Simulation summary

1. amorphous HfO2 with 6.7×10¹⁴ OH/cm², reaction O-H* + HfCp(NMe2)3 → O-Hf(C5H5)(NMe2)2* + HNMe2 (HfCp(NMe2)3 = (cyclopentadienyl)tris(dimethylamido)hafnium) at a full inhibitor layer of trimethoxy(phenyl)silane (bound by SiPh(OMe)3 + H* → SiC8H11O2* + CH4O; 2.5 per nm²), 1.19 nm² surface unit cell: r²SCAN+rVV10 (remark: not checked against measurements; a structure isn't fully relaxed; from a constrained structure, not a true saddle; one patch of a glass that a learned potential made) apparent barrier (transition state vs. separated reactants) 5.08 eV, activation barrier from the adsorbed state 5.87 eV, shift of the transition-state energy by the inhibitor, inhibited less uninhibited surface, each at its best site 6.81 eV
2. pristine TiN(100), reaction [C4H9S]* + Ru(acac)2(CO)2 → [C4H9S]Ru(acac)2(CO)* + CO (Ru(acac)2(CO)2 = bis(acetylacetonato)dicarbonylruthenium) at a full inhibitor layer of butanethiol (bound by BuSH → C4H9S* + ½ H2; 5.6 per nm²), 1.78 nm² surface unit cell: rev-vdW-DF2//r²SCAN+rVV10 (remark: not checked against measurements; from a constrained structure, not a true saddle; the reference layer relaxed to a lower form) apparent barrier (transition state vs. separated reactants) 6.73 eV, activation barrier from the adsorbed state 7.13 eV
3. clean (110) surface of tungsten, reaction [C3H4F3S]* + HfCl4 → Cl* + [C3H4F3S]HfCl3 at a full inhibitor layer of CF3C2H4SH (bound by CF3C2H4SH → C3H4SF3* + ½ H2; 6.1 per nm²), less one molecule per cell,, 1.48 nm² surface unit cell: optB88-vdW//r²SCAN+rVV10 (remark: not checked against measurements; from a constrained structure, not a true saddle; the reference layer relaxed to a lower form; the top may be a constrained point on the way into the layer) apparent barrier (transition state vs. separated reactants) 1.19 eV
4. clean (111) surface of copper, reaction Ru(tmm)(CO)3 → Ru(CO)3* + tmm* (Ru(tmm)(CO)3 = tricarbonyl(trimethylenemethane)ruthenium) at a full inhibitor layer of butanoic acid (bound by nPrCOOH → C4H7O2* + ½ H2; 6.1 per nm²), less one molecule per cell,, 1.48 nm² surface unit cell: optB88-vdW//r²SCAN+rVV10 (remark: not checked against measurements; an unconfirmed saddle; the inhibitors move aside, over an unknown barrier) apparent barrier (transition state vs. separated reactants) 1.87 eV, activation barrier from the adsorbed state 2.41 eV, shift of the transition-state energy by the inhibitor, inhibited less uninhibited surface, each at its best site 1.97 eV
5. clean (0001) surface of ruthenium, reaction HfCp(NMe2)3 → C11H22HfN3* + H* (by C-H scission; HfCp(NMe2)3 = (cyclopentadienyl)tris(dimethylamido)hafnium) at a full inhibitor layer of butyl(dimethylamino)dimethylsilane (bound by SiMe2(nBu)(NMe2) → SiC8H20N* + ½ H2; 1.9 per nm²), 1.57 nm² surface unit cell: rev-vdW-DF2//r²SCAN+rVV10 (remark: not checked against measurements; the inhibitors move aside, over an unknown barrier) apparent barrier (transition state vs. separated reactants) 0.80 eV, activation barrier from the adsorbed state 1.47 eV, shift of the transition-state energy by the inhibitor, inhibited less uninhibited surface, each at its best site 3.13 eV
6. methyl-terminated amorphous SiO2 with residual OH (2.8 Si-CH3 and 1.4 OH per nm²), a model of SiOCH, reaction O-H* + AlHMe2 → O-AlMe2* + H2 (AlHMe2 = hydridodimethylaluminium) at a full inhibitor layer of (dimethylamino)trimethylsilane (bound by SiMe3(NMe2) + H* → SiC3H9* + C2H7N; 0.7 per nm²), 1.45 nm² surface unit cell: rev-vdW-DF2//r²SCAN+rVV10 (remark: not checked against measurements; one patch of a glass that a learned potential made; the slab may have a lower form) apparent barrier (transition state vs. separated reactants) 0.43 eV, activation barrier from the adsorbed state 1.19 eV, shift of the transition-state energy by the inhibitor, inhibited less uninhibited surface, each at its best site 1.07 eV, reaction energy to the adsorbed products, relative to the separated reactants -1.06 eV, reaction energy from the separated reactants to the separated products -0.94 eV
7. amorphous Al2O3 with 7.2 OH per nm², reaction O-H* + MoO2(acac)2 → O-MoO2(acac)* + Hacac (MoO2(acac)2 = bis(acetylacetonato)dioxomolybdenum) at a full inhibitor layer of (dimethylamino)trimethylsilane (bound by SiMe3(NMe2) + H* → SiC3H9* + C2H7N; 2.7 per nm²), 1.11 nm² cell: HSE06-D3(BJ)//r²SCAN+rVV10 (remark: not checked against measurements; from a constrained structure, not a true saddle; one patch of a glass that a learned potential made; the slab has a lower form; the true top may be higher) apparent barrier (transition state vs. separated reactants) 0.63 eV, activation barrier from the adsorbed state 1.64 eV
8. NH2/NH-terminated amorphous Si3N4 (4.3 NH2/nm², 4.3 NH/nm²), reaction N-H* + HfCl4 → N-HfCl3* + HCl at a full inhibitor layer of pinacolborane (bound by HBpin + H* → BC6H12O2* + H2; 1.7 per nm²), 1.16 nm² surface unit cell: r²SCAN+rVV10 (remark: not checked against measurements; an unconfirmed saddle; its edge-sharing tetrahedra may be unusually reactive; one patch of a glass that a learned potential made; the slab has a lower form) apparent barrier (transition state vs. separated reactants) -0.35 eV, activation barrier from the adsorbed state 1.27 eV, shift of the transition-state energy by the inhibitor, inhibited less uninhibited surface, each at its best site 0.94 eV
9. bare NiSi(010), in the setting Pnma, whose b is the shortest axis, reaction Hf(NMe2)4 → Hf(NMe2)3* + NMe2* (Hf(NMe2)4 = tetrakis(dimethylamido)hafnium) at a full inhibitor layer of butanethiol (bound by BuSH → C4H9S* + H*; 4.4 per nm²), 1.13 nm² cell: rev-vdW-DF2//r²SCAN+rVV10 (remark: not checked against measurements; from a constrained structure, not a true saddle; the slab has a lower form) apparent barrier (transition state vs. separated reactants) 4.03 eV, shift of the transition-state energy by the inhibitor, inhibited less uninhibited surface, each at its best site 6.06 eV
10. wurtzite-type CoO(0001) surface with a bridging OH coverage of 5.7 nm⁻² (model of the native oxide of Co), reaction Mo(cht)(CO)3 → Mo(cht)(CO)2* + CO (Mo(cht)(CO)3 = tricarbonyl(cycloheptatriene)molybdenum), 1.40 nm² surface unit cell: r²SCAN+rVV10 (remark: this method missed its lab check on barriers; an approximate top, which may be no true saddle; the saddle may be that of another motion) apparent barrier (transition state vs. separated reactants) -0.19 eV
11. hydroxylated wurtzite ZnO(0001), with 5.6 bridging OH per nm², reaction Ru(EtCp)2 → Ru(EtCp)* + EtCp* (Ru(EtCp)2 = bis(ethylcyclopentadienyl)ruthenium) at a full inhibitor layer of aniline (bound by aniline + OH* → C6H6N* + H2O; 4.9 per nm²), 1.44 nm² cell: rev-vdW-DF2//r²SCAN+rVV10 (remark: not checked against measurements; from a constrained structure, not a true saddle; the polar slab has an unscreened field) apparent barrier (transition state vs. separated reactants) 8.94 eV, activation barrier from the adsorbed state 9.62 eV, shift of the transition-state energy by the inhibitor, inhibited less uninhibited surface, each at its best site 8.16 eV